compound  space group  case  theory  remark  result
Sb<sub>4</sub>Te<sub>5</sub>Se  P1  -  PBE+D3(BJ)  -  lattice parameter along the a axis 4.231 angstrom; b 7.328 angstrom; c lattice constant 10.17 angstrom
HfB<sub>2</sub>  -  thin (11-20)-oriented layer, around 8 angstroms thick, outermost hafnium swapped out for lutetium  r2SCAN  -  electronic density of states near the Fermi level (within about 0.2 eV) 0.308 states/eV per atom
LaGe2TaO8  I-4m2  -  PBEsol  -  G<sub>VRH</sub> 65.45 GPa; Young's modulus (Voigt–Reuss–Hill average) 175.2 GPa; stiffness matrix element C11 319.3 GPa; stiffness matrix element C12 58.95 GPa; stiffness matrix element C13 123.0 GPa; stiffness matrix element C33 413.2 GPa
Ga<sub>2</sub>SeS  P-6m2  neutral S antisite on the Se site (SSe), relative to the pure elements, supercell of 32 atoms  LDA  doubtful: it includes the strain energy of another functional's geometry  formation energy -0.34 eV
InCdNiLi(110) surface  F-43m  d<sub>slab</sub> = 9.0 Å  PBE  -  ⟨d<sub>NN</sub>⟩ 2.703 angstrom; vertical distance between the film's topmost and bottommost nuclei 7.427 angstrom; shortest interatomic distance d<sub>min</sub> 2.622 angstrom
GaInSSe  P6<sub>3</sub>mc  nanosheet, 1L  rVV10  -  calculated bandgap energy 1.22 eV
PdSeS  Pca21  -  PBE  doubtful: it includes the strain energy of another functional's geometry  heat of formation -0.24 eV/atom
Au<sub>3</sub>SbS<sub>3</sub>  R3c  -  SevenNet-l3i5 (machine-learned potential)  -  mean atomic volume 23.9 Å3/atom
MnV<sub>2</sub>  P-3m1  -  PBE  -  heat of formation -0.17 eV/atom
HgCdSSe(11-20) surface  R3m  d<sub>slab</sub> = 6.4 Å  LDA  -  EA 4.74 eV
LiFe6Ge4  R-3m  (0001) surface, 6.4 Å film  PBEsol  -  surface energy γ 1.76 J m⁻²
MgNi2O3  P-3m1  -  rigid-ion Morse (force field)  -  mean atomic volume 9.3 Å3/atom